Computed values

Ba2CaPbZr4O12 (space group No. 139) by DFT (PBE) (remark: doubtful: it includes the strain energy of another functional's geometry) => alloy formation enthalpy from the P4/mmm parent compounds BaPbZr2O6 and BaCaZr2O6 0.510 meV/atom